DFT results

- La5YO9 (space group Cm), V_O^{0} (site 4 of 9), pure-element reservoirs, 45-atom supercell: DFT (PBE) (remark: doubtful: it includes the strain energy of another functional's geometry) formation energy 6.4 eV
- Mg2Sn3O8 (space group P63mc), neutral O vacancy (next to 3 Sn), 26-atom cell, from the pure elements: r2SCAN meta-GGA formation energy 4.4 eV
- FeCo2PtNi4 (space group P-4m2), neutral Co-on-Fe antisite, 32-atom cell, from the pure elements: DFT (PBEsol) formation energy 0.2 eV
- Pb2SnS2Se (space group P3m1), V_Pb^{0} (next to 6 S), in-plane strain: +1% biaxial, plane: (0001), cell size: 24 atoms, μi = μi(pure element): MS2 (remark: doubtful: it includes the strain energy of another functional's geometry) formation energy 0.9 eV
- ZrCuSiAs (space group P4/nmm), neutral As vacancy, 32-atom cell, from the pure elements: optB86b-vdW (remark: doubtful: it includes the strain energy of another functional's geometry) formation energy 2.4 eV
- ordered W0.25Mo0.75Te2 (space group Imm2), W_Mo^{0} (site 2 of 2), pure-element reservoirs, 24-atom supercell: optB88-vdW (remark: doubtful: it includes the strain energy of another functional's geometry) formation energy 0.7 eV
- SnGe4SiN8 (space group C2/m), Si_Ge^{0} (6-fold site), pure-element reservoirs, 28-atom supercell: AM05 (remark: doubtful: it includes the strain energy of another functional's geometry) formation energy -2.2 eV
- GaAl3P3As (space group Pmm2), V_Al^{0} (site 3 of 3), pure-element reservoirs, 32-atom supercell: MACE-MPA-0 (machine-learned potential) (remark: doubtful: the cell, or its vacuum, may be too small for this result) formation energy 3.8 eV